wurtzite GaN (space group P63mc), Cu on Ga's site, charge 0, spin 1, about Cs symmetry, nucleus: N with 3 Ga at 1.91 to 1.95 Å and 1 Cu at 1.96 Å, 1.96 Å from the atom with the most spin, mean of 2 alike
functional: HSE06
¹⁴N A-tensor eigenvalue of smallest magnitude: 1.87 MHz
intermediate-magnitude principal value of the ¹⁴N hyperfine tensor: 4.12 MHz
largest-magnitude principal value of the ¹⁴N hyperfine tensor: 11.8 MHz
core polarisation term of the ¹⁴N isotropic HFCC: -3.95 MHz

beta-Si3N4 (space group P63/m), interstitial Fe, charge +1, spin 3/2, about S6 symmetry, nucleus: N with 3 Si at 1.75 to 1.76 Å, 2.44 Å from the atom with the most spin, mean of 6 alike
functional: HSE06
¹⁴N A-tensor eigenvalue of smallest magnitude: 1.77 MHz
intermediate-magnitude principal value of the ¹⁴N hyperfine tensor: 1.79 MHz
largest-magnitude principal value of the ¹⁴N hyperfine tensor: 3.65 MHz
core polarisation term of the ¹⁴N isotropic HFCC: -0.22 MHz

hexagonal boron nitride, hydrogen interstitial next to the hydrogen interstitial, at the measured lattice, charge -1, spin 1/2, about C2h symmetry, nucleus: N with 3 B at 1.43 to 1.49 Å, 2.25 Å from the atom with the most spin, mean of 4 alike
functional: HSE06
remark: this charge is never the stable one
¹⁴N A-tensor eigenvalue of smallest magnitude: 4.08 MHz
intermediate-magnitude principal value of the ¹⁴N hyperfine tensor: 4.23 MHz
largest-magnitude principal value of the ¹⁴N hyperfine tensor: 10.3 MHz
core polarisation term of the ¹⁴N isotropic HFCC: -1.64 MHz

wurtzite aluminum nitride (space group P6<sub>3</sub>mc, hexagonal), missing aluminum atom next to substitutional oxygen on the nitrogen site, charge -1, spin 1/2, about C1 symmetry, nucleus: N with 4 Al at 1.89 to 1.90 Å, 2.9 Å from the atom with the most spin
functional: HSE06
¹⁴N A-tensor eigenvalue of smallest magnitude: 1.26 MHz
intermediate-magnitude principal value of the ¹⁴N hyperfine tensor: 1.26 MHz
largest-magnitude principal value of the ¹⁴N hyperfine tensor: 8.37 MHz
core polarisation term of the ¹⁴N isotropic HFCC: -2.21 MHz

Si2N2O (space group Cmc21), vacancy of N next to interstitial H, charge +1, spin 1/2, about C1 symmetry, nucleus: N with 3 Si at 1.70 to 1.73 Å, 3.17 Å from the atom with the most spin
functional: HSE06
remark: this charge is never the stable one
¹⁴N A-tensor eigenvalue of smallest magnitude: 14.2 MHz
intermediate-magnitude principal value of the ¹⁴N hyperfine tensor: 14.5 MHz
largest-magnitude principal value of the ¹⁴N hyperfine tensor: 22.7 MHz
core polarisation term of the ¹⁴N isotropic HFCC: -2.27 MHz

monoclinic hafnia, substitutional nitrogen on the oxygen site next to substitutional nitrogen on the oxygen site, charge +1, spin 1/2, on the O site with 3 Hf at a mean 2.08 Å and the O site with 3 Hf at a mean 2.08 Å, about C1 symmetry, nucleus: N with 1 N at 1.36 Å and 2 Hf at 2.10 to 2.19 Å, part of the defect and with the most spin
functional: HSE06
¹⁴N A-tensor eigenvalue of smallest magnitude: -4.18 MHz
intermediate-magnitude principal value of the ¹⁴N hyperfine tensor: -5.83 MHz
largest-magnitude principal value of the ¹⁴N hyperfine tensor: 86.5 MHz
core polarisation term of the ¹⁴N isotropic HFCC: -30.5 MHz

quartz (silicon dioxide) (space group P3<sub>2</sub>21, trigonal), copper interstitial next to substitutional nitrogen on the oxygen site, charge -1, spin 1/2, about C1 symmetry, nucleus: N with 2 Si at 1.64 Å and 1 Cu at 1.90 Å, part of the defect, 1.9 Å from the atom with the most spin
functional: HSE06
remark: this charge is never the stable one
¹⁴N A-tensor eigenvalue of smallest magnitude: 11.2 MHz
intermediate-magnitude principal value of the ¹⁴N hyperfine tensor: 11.3 MHz
largest-magnitude principal value of the ¹⁴N hyperfine tensor: 16.3 MHz
core polarisation term of the ¹⁴N isotropic HFCC: -1.23 MHz

theta-aluminum oxide, substitutional nitrogen on the oxygen site, charge +2, spin 1/2, on the O site with 3 Al at a mean 1.83 Å, about C1 symmetry, nucleus: N with 1 O at 1.38 Å and 2 Al at 1.91 to 2.08 Å, part of the defect and with the most spin
functional: HSE06
¹⁴N A-tensor eigenvalue of smallest magnitude: -6.61 MHz
intermediate-magnitude principal value of the ¹⁴N hyperfine tensor: -8.23 MHz
largest-magnitude principal value of the ¹⁴N hyperfine tensor: 105 MHz
core polarisation term of the ¹⁴N isotropic HFCC: -36.9 MHz